Crystal & Space group & Method & Bulk modulus [GPa] \\
\hline
Y$_{3}$O$_{2}$ & R-3m & DFT-PBEsol & 103 \\
Pd$_{2}$Ni$_{2}$Pt$_{4}$Li & Imm2 & PET-OMat-S (machine-learned potential) & 177 \\